When monoclinic ZrO2 (P21/c) alloyed with Ge at 6.25% of the metal sites (epitaxial constraint: polar phase (001), biaxial strain -1%, orientation of lowest energy for this phase, 1 SQS, Zr30Ge2O64) is calculated with r2SCAN+rVV10, the average AIM (Bader) charge of Ge is 2.52 e, the average AIM (Bader) charge of Zr is 2.68 e and the average AIM (Bader) charge of O is -1.33 e.